Simulation summary

Compound	Symmetry	Case	Method	Remark	Result	lab value
C7H7ClO4	P-1	at 1 GPa	PET-MAD-S 1.6+D3(BJ) (machine-learned potential)	-	lowest ω$_{opt}$(Γ) (< 0 if imaginary) 48.03 cm^-1	-
ferric oxide (Fe$_{2}$O$_{3}$)	Ia-3, #206	-	LAK	doubtful: it includes the strain energy of another functional's geometry	formation energy from the elements -1.8 eV atom⁻¹	Fe2O3 (R-3c): formation enthalpy -825.5 kJ/mol, or -1.711 eV/atom (298 K)
CdPb$_{3}$S$_{4}$	P4/mmm, #123	P4mm ordering	PBEsol	-	calculated VBM–CBM gap 0.0 eV	-
SiGe	I-4	on the lattice of SiSn	PET-OMAD-S (machine-learned potential)	-	G$_{VRH}$ 35.63 GPa; E$_{VRH}$ 70.62 GPa; elastic stiffness constant C$_{11}$ 67.28 GPa; elastic stiffness constant C$_{12}$ -0.23 GPa; elastic stiffness constant C$_{13}$ 2.18 GPa; elastic stiffness constant C$_{33}$ 65.28 GPa	-